rhombohedral MnBi$_2$ZnO$_6$ (R3, no. 146), neutral O-site vacancy (3-fold site), 30 atoms per supercell; r2SCAN+rVV10; net spin magnetic moment per cell 9 μB; largest atomic spin magnetic moment 3.161 μB
rhombohedral TaLaBa$_2$O$_6$ (R$\bar{3}$, no. 148), P atom occupying an O lattice site, 1 out of 18; r²SCAN; net spin magnetic moment per cell 1 μB; largest atomic spin magnetic moment 0.523 μB
monoclinic Ga$_5$InP$_6$ (Pm, no. 6), neutral Ga-site vacancy (site 2 of 5), 24 atoms per supercell; GGA-PBEsol (remark: doubtful); net spin magnetic moment per cell 0.353 μB; largest atomic spin magnetic moment 0.061 μB
beta-Si$_3$N$_4$, Be atom occupying a Si lattice site, 1 out of 18; r2SCAN+rVV10 (remark: doubtful: the moment doesn't fit the electron count, so bands are partly filled on this k-mesh); net spin magnetic moment per cell 1.776 μB; largest atomic spin magnetic moment 0.487 μB